KCr3S5 (C2/m); r²SCAN; calculated min. direct gap: 0.76 eV
NaTlSe$_3$ (Cmc2$_1$); HSE06; calculated min. direct gap: 0.78 eV
KYPtSn (F-43m); HSE06; calculated min. direct gap: 0.50 eV
potassium metaborate (I$\bar{4}$2d); HSE06; calculated min. direct gap: 8.30 eV; ρ$_{calc}$: 3.41 g/cc; energy above the convex hull of competing phases: 258 meV per atom; vs experiment: KBO2 (R-3c): density 2.3 g/cm³ (298 K)
Cs4PdSn4 (C2/c); PBE; calculated min. direct gap: 0.74 eV
NaLu$_2$HF$_6$ (C2/m); HSE06; calculated min. direct gap: 6.45 eV; ρ$_{calc}$: 6.42 g/cc; energy above the convex hull of competing phases: 27 meV per atom
Hg$_2$P$_2$Se$_6$ (P$\bar{3}$1c); HSE06; calculated min. direct gap: 1.35 eV
RbI$_2$Br (Pnma); r2SCAN+rVV10; calculated min. direct gap: 2.17 eV
Mg$_2$AlSi$_2$N$_5$ (P2$_1$); HSE06; calculated min. direct gap: 5.67 eV
Cs$_2$Li$_2$Hg$_3$S$_5$ (Cm); HSE06; calculated min. direct gap: 1.88 eV
Cs$_2$NaP$_7$ (Cm); HSEsol; calculated min. direct gap: 2.76 eV; ρ$_{calc}$: 2.90 g/cc; energy above the convex hull of competing phases: 39 meV per atom
PtGa$_2$I$_8$ (C2/m); HSE06; calculated min. direct gap: 2.70 eV